Task: estimate the DFT (PBEsol) result for a neutral Se vacancy in Ga3Se4 (P-43m) (28-atom cell).
Answer: average nearest-neighbor outward relaxation at the defect site -0.615 Å and maximum displacement of a host atom from its unrelaxed position 0.625 Å

Q: What does r2SCAN+SOC give for a neutral N interstitial in Hf5ZrN6 (R32) (48-atom cell, from the pure elements) (remark: doubtful: it includes the strain energy of another functional's geometry)?
A: The E_f is 2.8 eV.